Calculated properties

Within DFT (r2SCAN), a B atom occupying a Ga lattice site (BGa) in gallium aluminum phosphide GaAl3P4 [P-43m, cubic] (an ordered alloy) is found to have a distance from the B atom to its nearest neighbour, P (charge 0) of 2.07 Å and a displacement of the B atom from the lattice site (charge 0) of 0.01 Å.